Simulation summary

IrCuO4 (Cmmm, #65) was studied in DFT (r2SCAN), where its energy of the lowest non-ferromagnetic order relative to the ferromagnetic state equals -33.1 meV per magnetic atom. Cr2FeLi3O6 (C2/m, #12) was studied in r2SCAN+U (remark: the magnetic order is undecided), where its energy of the lowest non-ferromagnetic order relative to the ferromagnetic state equals -48 meV per magnetic atom. Within r2SCAN+U, VMgO3 (Cmcm, #63) (remark: the magnetic order is undecided) is found to have an energy of the lowest non-ferromagnetic order relative to the ferromagnetic state of -0.4 meV per magnetic atom. InCuTi (P63/mmc, #194) was studied in DFT (r2SCAN), where its energy of the lowest non-ferromagnetic order relative to the ferromagnetic state equals -14.4 meV per magnetic atom.